formula, space group, theory, B_0 [GPa]
monoclinic Co-Ni-Ag compound Co4Ni3Ag, #10, EAM (force field), 151